With LDA, we obtain for MoAlB4 (Immm) an average DOS within approximately ±0.4 eV of the Fermi level of 0.288 states/eV per atom.